Ge2N4SnZn in Cm by MACE-MPA-0+D3(BJ) (machine-learned potential) => E_form -0.02 eV/atom
ordered Mg0.5Zn0.5O in R3m, +1.6% isotropic strain within the (0001) plane by DFT (PBE) => static dielectric constant ε_0 8.2
Mg2SnTiO6 in P4/mmm by DFT (PBEsol) => electron effective mass m* 0.29 m0
Fe2Mn in P-3m1, -3% isotropic strain within the (0001) plane by WC => N(E) within ~0.2 eV of E_F 1.163 states/eV per atom, near-E_F spin polarization 48.31 %, largest on-site spin moment 2.032 μ_B
MgLa4P4O in P-43m by MACE-MPA-0 (machine-learned potential) (remark: without LO-TO splitting) => top zone-centre optical mode 396 cm⁻¹
Ruddlesden-Popper Mo2O7Sr3, +1% isotropic strain within the (001) plane by PET-OMAD-S (machine-learned potential) => volume 13.4 Å³ per atom
F6KMn2Na in P21/m by PBE+U => a-axis length 5.855 Å, b-axis length 8.391 Å, lattice constant c 5.859 Å, conventional unit-cell parameter β 90.00 deg
AsGa2In2N3 in R3m by GFN1-xTB (tight binding) (remark: doubtful: it relaxed to a cell whose proportions differ from the given one's by over 8%) => volume 16.3 Å³ per atom